Simulation summary

| Compound | Symmetry | Method | Remark | Formation energy [eV/atom] |
|---|---|---|---|---|
| monoclinic Al2 As6 B1 Ga2 In1 | Cm, monoclinic | SOGGA11 | - | -0.22 |
| orthorhombic Y3Si (yttrium silicide) | Pnma, orthorhombic | mBEEF | doubtful: it includes the strain energy of another functional's geometry | -0.47 |
| monoclinic Zr-Ta-Nb-Fe compound Zr2Ta2NbFe | C2/m, monoclinic | DFT-r2SCAN | - | -0.02 |
| monoclinic Cs2BaCd2Se4 (cesium barium cadmium selenide) | C2/m, monoclinic | SevenNet-0+D3(BJ) (machine-learned potential) | - | -1.19 |